Compound  Symmetry  Method  Result
Fr4CuBr3  Cmmm  r2SCAN  ΔHf -1.4 eV atom⁻¹
MnPt2Ni4  P-1  r2SCAN  atomic volume 13 Å^3/atom